Calculated properties

r²SCAN+rVV10 predicts that NaSr2BiS4 (Imma) has a 6s orbital population per Bi atom (occupied states) of 2.0, a Bi 6s-band center vs. VBM (occupied states) of -9.75 eV, a 6p orbital population per Bi atom (occupied states) of 2.1, a 3p orbital population per S atom (occupied states) of 5.2 and a S 3p-band center vs. VBM (occupied states) of -1.42 eV.
r²SCAN+rVV10 predicts that Rb₅AuOBr₂ (Cmcm, no. 63) has a 4p orbital population per Rb atom (occupied states) of 6.0, a Rb 4p-band center vs. VBM (occupied states) of -11.34 eV, a 5d orbital population per Au atom (occupied states) of 10, an Au 5d-band center vs. VBM (occupied states) of -2.71 eV, a 2p orbital population per O atom (occupied states) of 5.4 and an O 2p-band center vs. VBM (occupied states) of -0.20 eV.
DFT-r2SCAN predicts that FeCoRhPt (I-4m2) has a 5d orbital population per Pt atom (occupied states) of 9.0 and a mean energy of the filled platinum 5d states measured from the Fermi level of -3.80 eV.
DFT-r2SCAN predicts that La₂CdRhO₆ (P2₁/c, no. 14) has a 5d orbital population per La atom (occupied states) of 1.2, a La 5d-band center vs. VBM (occupied states) of -3.65 eV, a 4f orbital population per La atom (occupied states) of 0.2, a La 4f-band center vs. VBM (occupied states) of -2.64 eV, a 4d orbital population per Cd atom (occupied states) of 9.9 and a Cd 4d-band center vs. VBM (occupied states) of -7.73 eV.
DFT-r2SCAN predicts that Y₂AuGe (P2₁/m, no. 11) has a 4p orbital population per Ge atom (occupied states) of 3.4 and a mean energy of the filled germanium 4p states measured from the Fermi level of -2.29 eV.
DFT-r2SCAN predicts that Hf₃Ru₃GeSi₂ (P6̄2m, no. 189) has a 4p orbital population per Ge atom (occupied states) of 2.8, a mean energy of the filled germanium 4p states measured from the Fermi level of -4.28 eV, a 3p orbital population per Si atom (occupied states) of 3.0 and a mean energy of the filled silicon 3p states measured from the Fermi level of -3.67 eV.
DFT-r2SCAN predicts that TiCoBeGa (F4̄3m, no. 216) has a 3d orbital population per Ti atom (occupied states) of 3.0, a Ti 3d-band center vs. VBM (occupied states) of -1.89 eV, a 3d orbital population per Co atom (occupied states) of 7.9, a Co 3d-band center vs. VBM (occupied states) of -1.70 eV, a 4s orbital population per Ga atom (occupied states) of 0.9 and a Ga 4s-band center vs. VBM (occupied states) of -7.85 eV.
DFT-r2SCAN predicts that CsSn₂(AsO₄)₃ (R3̄c, no. 167) has a 4s orbital population per As atom (occupied states) of 0.5, an As 4s-band center vs. VBM (occupied states) of -8.44 eV, a 4p orbital population per As atom (occupied states) of 1.2, an As 4p-band center vs. VBM (occupied states) of -4.44 eV, a 2p orbital population per O atom (occupied states) of 5.0 and an O 2p-band center vs. VBM (occupied states) of -2.01 eV.
DFT-r2SCAN predicts that La₅Sc₄Si₄ (I4/m, no. 87) has a 5d orbital population per La atom (occupied states) of 2.2, a mean energy of the filled lanthanum 5d states measured from the Fermi level of -1.47 eV, a 4f orbital population per La atom (occupied states) of 0.1, a mean energy of the filled lanthanum 4f states measured from the Fermi level of -1.11 eV, a 3d orbital population per Sc atom (occupied states) of 1.7 and a mean energy of the filled scandium 3d states measured from the Fermi level of -1.17 eV.
r²SCAN+U+rVV10 gives orthorhombic VO(SO₄)·5H₂O a 3d orbital population per V atom (occupied states) of 3.0, a V 3d-band center vs. VBM (occupied states) of -2.64 eV, a 1s orbital population per H atom (occupied states) of 0.4, a H 1s-band center vs. VBM (occupied states) of -8.01 eV, a 3p orbital population per S atom (occupied states) of 1.2 and a S 3p-band center vs. VBM (occupied states) of -6.80 eV.
DFT-r2SCAN predicts that MgPd2CuH (P4/mmm) has a 4d orbital population per Pd atom (occupied states) of 9.5, a mean energy of the filled palladium 4d states measured from the Fermi level of -3.49 eV, a 3d orbital population per Cu atom (occupied states) of 9.8, a mean energy of the filled copper 3d states measured from the Fermi level of -3.26 eV, a 1s orbital population per H atom (occupied states) of 1.1 and a mean energy of the filled hydrogen 1s states measured from the Fermi level of -8.09 eV.
r²SCAN+rVV10 gives C₁₄H₁₈Cl₂HgN₂ (P4̄b2, no. 117) a 2p orbital population per C atom (occupied states) of 2.9, a C 2p-band center vs. VBM (occupied states) of -4.98 eV, a 3p orbital population per Cl atom (occupied states) of 5.7 and a Cl 3p-band center vs. VBM (occupied states) of -1.32 eV.
DFT-r2SCAN gives Zr₃Fe₈In (R3m, no. 160) a 4d orbital population per Zr atom (occupied states) of 3.2, a mean energy of the filled zirconium 4d states measured from the Fermi level of -2.23 eV, a 3d orbital population per Fe atom (occupied states) of 6.8, a mean energy of the filled iron 3d states measured from the Fermi level of -2.39 eV, a 5s orbital population per In atom (occupied states) of 1.2 and a mean energy of the filled indium 5s states measured from the Fermi level of -6.51 eV.
r²SCAN+rVV10 gives pyrite-type MnTe2 (Pa-3) a 3d orbital population per Mn atom (occupied states) of 5.4, a mean energy of the filled manganese 3d states measured from the Fermi level of -3.91 eV, a 5s orbital population per Te atom (occupied states) of 1.9, a mean energy of the filled tellurium 5s states measured from the Fermi level of -12.07 eV, a 5p orbital population per Te atom (occupied states) of 4.5 and a mean energy of the filled tellurium 5p states measured from the Fermi level of -3.73 eV.
r²SCAN+U predicts that SrCoRuO₅ (C2/c, no. 15) has a 3d orbital population per Co atom (occupied states) of 6.9, a Co 3d-band center vs. VBM (occupied states) of -4.89 eV, a 4d orbital population per Ru atom (occupied states) of 5.5, a Ru 4d-band center vs. VBM (occupied states) of -4.59 eV, a 2p orbital population per O atom (occupied states) of 5.0 and an O 2p-band center vs. VBM (occupied states) of -3.44 eV.
r²SCAN+rVV10 gives LiPuH₂Cl₈ (P1̄, no. 2) a 6d orbital population per Pu atom (occupied states) of 2.5, a 5f orbital population per Pu atom (occupied states) of 4.8, a Pu 5f-band center vs. VBM (occupied states) of -1.29 eV, a 1s orbital population per H atom (occupied states) of 0.4, a H 1s-band center vs. VBM (occupied states) of -4.84 eV and a 3p orbital population per Cl atom (occupied states) of 5.3.
DFT-r2SCAN predicts that CuAu₂Ga₂ (Cmc2₁, no. 36) has a 4p orbital population per Ga atom (occupied states) of 2.4 and a mean energy of the filled gallium 4p states measured from the Fermi level of -4.30 eV.
DFT-r2SCAN predicts that HfZrRhPd (F4̄3m, no. 216) has a 5d orbital population per Hf atom (occupied states) of 2.8, a mean energy of the filled hafnium 5d states measured from the Fermi level of -2.93 eV, a 4d orbital population per Zr atom (occupied states) of 2.9, a mean energy of the filled zirconium 4d states measured from the Fermi level of -2.80 eV, a 4d orbital population per Rh atom (occupied states) of 8.3 and a mean energy of the filled rhodium 4d states measured from the Fermi level of -3.21 eV.
DFT-r2SCAN predicts that Hf₂ZrZnN (Cmcm, no. 63) has a 5d orbital population per Hf atom (occupied states) of 3.0, a mean energy of the filled hafnium 5d states measured from the Fermi level of -2.18 eV, a 4d orbital population per Zr atom (occupied states) of 3.0, a mean energy of the filled zirconium 4d states measured from the Fermi level of -2.07 eV, a 3d orbital population per Zn atom (occupied states) of 9.9 and a mean energy of the filled zinc 3d states measured from the Fermi level of -7.28 eV.
DFT-r2SCAN gives Ba2PdAg (P21/m) a 5p orbital population per Ba atom (occupied states) of 6.0, a mean energy of the filled barium 5p states measured from the Fermi level of -14.31 eV, a 4d orbital population per Pd atom (occupied states) of 9.7, a mean energy of the filled palladium 4d states measured from the Fermi level of -2.58 eV, a 4d orbital population per Ag atom (occupied states) of 9.9 and a mean energy of the filled silver 4d states measured from the Fermi level of -5.10 eV.
DFT-r2SCAN predicts that TiCoGe (P6̄2m, no. 189) has a 4p orbital population per Ge atom (occupied states) of 3.3 and a mean energy of the filled germanium 4p states measured from the Fermi level of -3.68 eV.
r²SCAN+U gives Fe₂PtO₆ (Pnnm, no. 58) a 3d orbital population per Fe atom (occupied states) of 5.6, a mean energy of the filled iron 3d states measured from the Fermi level of -5.86 eV, a 5d orbital population per Pt atom (occupied states) of 7.3, a mean energy of the filled platinum 5d states measured from the Fermi level of -4.53 eV, a 2p orbital population per O atom (occupied states) of 4.9 and a mean energy of the filled oxygen 2p states measured from the Fermi level of -3.46 eV.
DFT-r2SCAN gives LaNi₂Sb₂ (P4/nmm, no. 129) a 5s orbital population per Sb atom (occupied states) of 1.6, a mean energy of the filled antimony 5s states measured from the Fermi level of -10.02 eV, a 5p orbital population per Sb atom (occupied states) of 3.5 and a mean energy of the filled antimony 5p states measured from the Fermi level of -3.75 eV.
DFT-r2SCAN gives Hf₄AuInN₂ (P6̄m2, no. 187) a 5d orbital population per Hf atom (occupied states) of 2.8, a mean energy of the filled hafnium 5d states measured from the Fermi level of -3.02 eV, a 5d orbital population per Au atom (occupied states) of 9.5, a mean energy of the filled gold 5d states measured from the Fermi level of -4.87 eV, a 5s orbital population per In atom (occupied states) of 1.1 and a mean energy of the filled indium 5s states measured from the Fermi level of -5.86 eV.
DFT-r2SCAN gives Zr₅AlSn₃ (P6₃/mcm, no. 193) a 4d orbital population per Zr atom (occupied states) of 3.2, a mean energy of the filled zirconium 4d states measured from the Fermi level of -1.63 eV, a 3p orbital population per Al atom (occupied states) of 2.1, a mean energy of the filled aluminum 3p states measured from the Fermi level of -2.59 eV, a 5s orbital population per Sn atom (occupied states) of 1.3 and a mean energy of the filled tin 5s states measured from the Fermi level of -7.71 eV.
DFT-r2SCAN predicts that TaCoPd (C2/m) has a 5d orbital population per Ta atom (occupied states) of 4.0, a mean energy of the filled tantalum 5d states measured from the Fermi level of -2.89 eV, a 3d orbital population per Co atom (occupied states) of 7.7, a mean energy of the filled cobalt 3d states measured from the Fermi level of -2.57 eV, a 4d orbital population per Pd atom (occupied states) of 9.2 and a mean energy of the filled palladium 4d states measured from the Fermi level of -3.75 eV.
DFT-r2SCAN predicts that Ca3PtGa3Si2 (P-62m) has a 3p orbital population per Si atom (occupied states) of 3.5 and a mean energy of the filled silicon 3p states measured from the Fermi level of -2.03 eV.
r²SCAN+rVV10 predicts that CsTi₃Bi₅ (P6/mmm, no. 191) has a 6p orbital population per Bi atom (occupied states) of 3.5 and a mean energy of the filled bismuth 6p states measured from the Fermi level of -2.54 eV.
DFT-r2SCAN gives V3Rh2Ir3 (Immm) a 3d orbital population per V atom (occupied states) of 3.8, a mean energy of the filled vanadium 3d states measured from the Fermi level of -2.30 eV, a 4d orbital population per Rh atom (occupied states) of 8.2, a mean energy of the filled rhodium 4d states measured from the Fermi level of -3.19 eV, a 5d orbital population per Ir atom (occupied states) of 7.9 and a mean energy of the filled iridium 5d states measured from the Fermi level of -3.55 eV.
DFT-r2SCAN predicts that La12GeSi5 (Immm) has a 4p orbital population per Ge atom (occupied states) of 3.1, a mean energy of the filled germanium 4p states measured from the Fermi level of -1.63 eV, a 3p orbital population per Si atom (occupied states) of 2.8 and a mean energy of the filled silicon 3p states measured from the Fermi level of -2.14 eV.
r²SCAN+rVV10 gives CsCaTaS₄ (P2₁/m, no. 11) a 5p orbital population per Cs atom (occupied states) of 6.0, a Cs 5p-band center vs. VBM (occupied states) of -7.27 eV, a 5d orbital population per Ta atom (occupied states) of 3.7, a 3p orbital population per S atom (occupied states) of 4.8 and a S 3p-band center vs. VBM (occupied states) of -1.63 eV.
r²SCAN+U predicts that Na5V3F12 (P-62m) has a 3d orbital population per V atom (occupied states) of 3.2, a mean energy of the filled vanadium 3d states measured from the Fermi level of -1.86 eV, a 2p orbital population per F atom (occupied states) of 5.7 and a mean energy of the filled fluorine 2p states measured from the Fermi level of -6.21 eV.